Calculated properties

cubic BeAl$_{2}$Se$_{4}$ [Fd-3m] by r2SCAN+rVV10 → formation energy -0.94 eV/atom
orthorhombic ZrSnO$_{3}$ [Pnma] by r2SCAN+rVV10 → formation energy -2.66 eV/atom
orthorhombic CoNiBe$_{2}$ [Pmc2$_{1}$] by DFT-r2SCAN → formation energy -0.21 eV/atom
ZnNi(CN)4 [Cccm] by DFT-r2SCAN → formation energy 0.19 eV/atom
Pt2ZnGe3 [Pn-3m] by DFT-PBEsol → formation energy -0.40 eV/atom
tetragonal CsInAs [P4/nmm] by r2SCAN+rVV10 → formation energy -0.47 eV/atom
tetragonal Cd$_{6}$As [P4/mmm] by r2SCAN+rVV10 → formation energy 0.02 eV/atom
HgPtS2 [I41/a] by r2SCAN+rVV10 → formation energy -0.33 eV/atom
cubic LiZn$_{2}$Al [Fm-3m] by DFT-PBE → formation energy -0.14 eV/atom
CaBeSi2 [Cmcm] by r2SCAN+rVV10 → formation energy -0.30 eV/atom
monoclinic Cs$_{2}$MgH$_{4}$ [C2/m] by r2SCAN+rVV10 → formation energy -0.33 eV/atom
trigonal La$_{2}$CCl$_{2}$ [P-3m1] by r2SCAN+D4 → formation energy -1.68 eV/atom